Computed values

We ran PBEsol on HfBaAs2O8 (P-3m1, #164) and found that its elastic Debye temperature is 351.1 K.

We ran PBEsol on Ga3N2As (I-4m2, #119) and found that its elastic Debye temperature is 422.9 K.

We ran r²SCAN on NiPt2Hf (I4/mmm, #139) and found that its elastic Debye temperature is 316.2 K.

When PtNb5 (C2/m, #12) is calculated with HSE06, the elastic Debye temperature is 324.6 K.

We ran PBEsol on ZnAt2 (I-42d) and found that its elastic Debye temperature is 95.37 K.

When Sc2TlRbSe4 (P-6m2, #187) is calculated with PBEsol, the elastic Debye temperature is 245.4 K.

We ran r²SCAN on Zr2In (Cmcm) and found that its elastic Debye temperature is 293.7 K.

We ran r²SCAN on SnPb2ZnS4 (C2/m, #12) (remark: doubtful: it relaxed to a cell whose proportions differ from the given one's by over 8%) and found that its elastic Debye temperature is 201.5 K.

When La3GdO (P4/mmm, #123) is calculated with PBEsol, the elastic Debye temperature is 232.8 K.

We ran PET-OMat-S (machine-learned potential) on AgY2Mg (Amm2, #38) and found that its elastic Debye temperature is 190.2 K.

When AlLiCu4 (C2/m, #12) is calculated with PBEsol, the elastic Debye temperature is 381.6 K.

When SnIrTe4 (P2/m, #10) is calculated with r2SCAN+D3(BJ), the elastic Debye temperature is 202.7 K.